Computed values

At the r2SCAN level, alpha2-Ti3Al shows a mass density of 4.28 g/cc, a signed distance to the hull of all other phases (positive above) of -41 meV/atom, a cohesive energy of 4.71 eV/atom and a Fermi-level density of states of 0.53 per eV per atom. In the lab, it shows a density of 4.28 g/cm³ (α2).